Simulation summary

formula & space group & case & theory & remark & result & expt. \\
\hline
Cu4In3GaO8 & P-3m1 & - & PBEsol & - & cell volume per atom 13.0 Å3/atom & - \\
β-BeO & - & +2.4% biaxial strain parallel to (100) & r2SCAN & - & theoretical minimum direct energy gap 7.721 eV & unstrained BeO (P63mc): band gap 10.6 eV \\
Zn$_2$GaSbSO$_5$ & P1 & - & LDA & doubtful: it includes the strain energy of another functional's geometry & enthalpy of formation -1.55 eV per atom & - \\
Ga$_5$P$_4$Bi & R3m & - & r2SCAN & - & N(E) within ~0.2 eV of E$_F$ 0.094 states/eV per atom & - \\
Al$_5$PtNi$_4$ & P4/mmm & - & HSE06 & - & K$_0$ 176 GPa & - \\
LaMoN3 & Ama2 & on the lattice of YMoN3 & HSE06 & without LO-TO splitting & highest-frequency Γ mode without LO–TO splitting 1003 1/cm & - \\
CuRhTi & C2/c & under biaxial strain of +4.5% in the (010) plane, other dimensions fixed & HSE06 & - & theoretical band gap 0.00 eV & - \\
MgCdGe$_2$BiAs$_3$ & P1 & - & r2SCAN & doubtful: the gap is so narrow that the bands may be inverted & directionally averaged hole effective mass (harmonic mean) 0.064 m_0 & - \\